Computed values

PBEsol gives neutral v_F in AgCu2BiF8 (I422) (cell size N_atoms = 24) a calculated largest gap near EF of 1.885 eV and a calculated HOMO-LUMO gap of 0.000 eV.

Hartree-Fock predicts that Cd2MnHgTe4 (Pmm2) has a calculated largest gap near EF of 7.059 eV and a calculated HOMO-LUMO gap of 7.059 eV.

mBJ predicts that Cu2ZnSnS4 (I-42m) has a calculated largest gap near EF of 0.556 eV and a calculated HOMO-LUMO gap of 0.556 eV.

r2SCAN predicts that Ba4O3 (P-43m) has a calculated largest gap near EF of 1.260 eV and a calculated HOMO-LUMO gap of 0.315 eV.

HSE12+SOC gives SnGeSe2 (Cm) a calculated largest gap near EF of 0.411 eV and a calculated HOMO-LUMO gap of 0.411 eV.

HSE06 predicts that neutral Al_Mg (4-fold site) in Mg2GaAl3O8 (R3m) (cell size N_atoms = 56) has a calculated largest gap near EF of 5.304 eV and a calculated HOMO-LUMO gap of 0.000 eV.

HLE16 predicts that neutral v_Se (site 2 of 3) in Zn7S4Se3 (Cm) (cell size N_atoms = 28) has a calculated largest gap near EF of 1.914 eV and a calculated HOMO-LUMO gap of 1.914 eV.

HSEsol gives neutral F_i in CaAgF4 (C2/c) (cell size N_atoms = 24) a calculated largest gap near EF of 3.034 eV, a calculated HOMO-LUMO gap of 0.847 eV, a net spin magnetisation per cell of 1 μB and a largest local magnetic moment (spin contribution) of 0.636 μB.

r2SCAN predicts that Sc_Zn in spinel ZnGa2O4 (site fraction 1/8) has a calculated largest gap near EF of 3.178 eV and a calculated HOMO-LUMO gap of 0.000 eV.

HSE06+D3(BJ) gives P substituting for S (site 1 of 2) in SnPt3S4Se4 (P-3m1) (1 in 16) a calculated largest gap near EF of 0.449 eV and a calculated HOMO-LUMO gap of 0.000 eV.

GW (G0W0@r2SCAN) gives a neutral Si interstitial in alpha-cristobalite SiO2 (P41212) (24-atom cell) (remark: doubtful) a calculated largest gap near EF of 4.036 eV. Experimentally, undoped SiO2 (phase not stated) has a band gap of 9.0 eV (300 K).

HSE06 predicts that a neutral H interstitial in MgZn6Se7 (R3m) (42-atom cell) (remark: doubtful) has a calculated largest gap near EF of 2.352 eV, a net spin magnetisation per cell of 0.000 μB and a largest local magnetic moment (spin contribution) of 0.052 μB.